A freestanding sheet of WSSe in Pm, no. 6 (4L) was studied in r²SCAN+D3(BJ), where its cleaving energy equals 0.49 J/m². SrRuAlO6 in P312, no. 149 was studied in Hartree-Fock, where its maximum spin magnetic moment on a single atom equals 2.480 μB. Within r²SCAN+rVV10, LiCrGe2O6(010) surface in C2/c, no. 15 (d_slab = 8.5 Å) is found to have a maximum spin magnetic moment on a single atom of 2.535 μB. Within HSE06, the (11-20) surface of FeCo3 in R-3m (4.9 Å film) (remark: doubtful) is found to have an electron work function of 4.19 eV. Within HSEsol, a freestanding sheet of In2Ga4Te5Se (remark: doubtful) is found to have an ionization energy of 5.58 eV. Sc5TeSe5 in P-1, no. 2 was studied in r²SCAN, where its DOS near EF (about ±0.4 eV) equals 0.474 states/eV per atom. Pb incorporated on the Bi sublattice in RbLi2BiCl6 in R-3, no. 148 (site fraction 1/4) was studied in LDA, where its total spin moment ms of the cell equals 0.955 μB and its maximum spin magnetic moment on a single atom equals 0.183 μB. V3C2 in R-3c, no. 167 was studied in r²SCAN, where its a equals 5.061 Å, its unit-cell parameter c equals 13.75 Å, its density equals 5.777 g/cm3, its mean nearest-neighbor separation equals 1.995 Å and its shortest interatomic distance d_min equals 1.995 Å.